Calculated properties

[r²SCAN on r²SCAN+rVV10 geometries] bare Cu(100), Hf atom (bonded to 4 Cl, and to 5 Cu of the surface) of intact adsorbed HfCl4, coverage 0.99 per nm²: Bader charge on Hf in the ground state = 2.08 e, Q_Bader of Hf (final state, incl. core-hole charge) = 1.74 e, adsorbate's uptake of Bader electrons in response to core ionisation (overstates the charge transfer) = 1.15
[DFT (r2SCAN)] monoclinic zirconium dioxide, hafnium replacing zirconium next to calcium replacing zirconium (Hf_Zr–Ca_Zr), charge -2, atom: Hf with 7 O at 2.07 to 2.23 Å, part of the defect: ground-state Bader charge of Hf = 2.64 e
[r²SCAN on r²SCAN+rVV10 geometries] amorphous HfO2 with 6.7 F atoms/nm², surface Hf atom (bonded to 3 O and 3 F; 2.7 Å below the adsorbate-free surface's top heavy atom) beside intact adsorbed N2H4, adsorbed at an areal density of 0.84/nm² (remark: one small patch, and a learned potential made the glass; the surface is metastable, as it has a lower form; a bond of the surface opens): Bader charge on Hf in the ground state = 2.67 e, Q_Bader of Hf (final state, incl. core-hole charge) = 2.83 e
[DFT (r2SCAN)] titanium carbide (Fm-3m, #225), vacancy-mediated hafnium diffusion, occupying the Ti lattice site, associated with a missing Ti atom: net atomic charge of Hf from Bader analysis, lowest-energy state = 2.02 e, magnetic moment of the hafnium atom in the minimum-energy configuration = 0 μ_B, ground-state relaxation volume = 3.8 Å^3, shortest Hf–C interatomic distance in the most stable configuration = 2.21 Å